Calculated properties

1. WCu2O4 (Fd-3m, no. 227): r2SCAN (remark: doubtful: it includes the strain energy of another functional's geometry) formation energy per atom -1.35 eV per atom
2. In3GaO6 (R3, no. 146): SevenNet-0+D3(BJ) (machine-learned potential) formation energy per atom -1.72 eV per atom
3. Al2YLaO6 (R32, no. 155): AM05 (remark: doubtful: it includes the strain energy of another functional's geometry) formation energy per atom -3.25 eV per atom
4. ZnPtSi (F-43m, no. 216): SevenNet-l3i5 (machine-learned potential) formation energy per atom -0.44 eV per atom
5. InKSe2 (I-42d, no. 122): PBEsol (remark: doubtful: it includes the strain energy of another functional's geometry) formation energy per atom -0.82 eV per atom
6. V2BiLaO8 (I-4m2, no. 119): PBEsol formation energy per atom -2.58 eV per atom
7. CoRh (P3m1, no. 156), P3m1 configuration, 12% heteroatomic pairs: MACE-MPA-0 (machine-learned potential) formation energy per atom 0.07 eV per atom
8. SnSc2NiO6 (P-6m2, no. 187): optB88-vdW formation energy per atom -2.50 eV per atom
9. TiHfPb2O6 (P4mm, no. 99): PBE formation energy per atom -2.46 eV per atom
10. Sn2GeSiO8 (R3m): LAK (remark: doubtful: it includes the strain energy of another functional's geometry) formation energy per atom -1.90 eV per atom
11. In2O2ClBr (Pmm2, no. 25): LDA (remark: doubtful: it includes the strain energy of another functional's geometry) formation energy per atom -1.59 eV per atom
12. HfTiN2 (P-6m2): PBE formation energy per atom -1.64 eV per atom